| Compound | Symmetry | System | Theory | Remark | Defect formation energy [eV] |
|---|---|---|---|---|---|
| cesium superoxide | I4/mmm | neutral O_i center, under -2% of biaxial strain in the (001) plane, 24-atom cell, Cs-rich | DFT (LDA) | doubtful: it includes the strain energy of another functional's geometry | 1.39 |
| TaWMo2N4 | P2/m | neutral Va_Ta center, 32-atom cell, from the pure elements | DFT-PBEsol | - | 1.80 |
| In3GaO6 | R3 | neutral In vacancy (site 1 of 3), 40-atom cell, from the pure elements | DFT-PBE | - | 8.12 |
| 3R-WS2 | R3m | neutral S vacancy (site 2 of 2), 36-atom cell, W-rich | r2SCAN+rVV10 | doubtful: it includes the strain energy of another functional's geometry | 1.75 |
| MgCd2Zn2Te5 | Cm | neutral Va_Zn center (site 1 of 2), 30-atom cell, from the pure elements | PET-OMat-S (machine-learned potential) | - | 2.25 |
| TaWSSe3 | P3m1 | neutral Va_Se center (site 2 of 3), 24-atom cell, from the pure elements | PBE+D3(BJ) | - | 2.60 |
| Mg3PdCu8 | P-4m2 | neutral Va_Cu center (12-fold site), 24-atom cell, from the pure elements | DFT-PBE | doubtful: it includes the strain energy of another functional's geometry | 0.69 |
| Ge2Si | Cm | neutral Va_Ge center (next to 4 Ge), 30-atom cell, Ge-rich | DFT-PBE | - | 2.66 |
| δ3-molybdenum mononitride | - | neutral N_i center, 32-atom cell, Mo-rich | revPBE | doubtful: it includes the strain energy of another functional's geometry | 8.13 |
| AgAl3 | P-1 | neutral Al_Ag center, 32-atom cell, Ag-rich | PET-OMAD-S (machine-learned potential) | - | 0.26 |
| ZrWN2 | P-6m2 | neutral Zr vacancy, 32-atom cell, from the pure elements | DFT-PBEsol | - | 2.94 |
| Ga5PAs2Sb2 | Cm | neutral As_Sb center (site 1 of 2), 30-atom cell, from the pure elements | DFT-PBEsol | - | -0.54 |